DFT results

HgGeSe [P3m1, no. 156] by HSE → electronic permittivity 10.9, refractive index 3.31, birefringence 0.164, reflectance below the gap 0.287, electronic polarisability 15.0 Å³ per formula unit